Calculated properties

When SnGeC (space group P3m1) is calculated with HSE06, the computed energy band gap is 0.00 eV.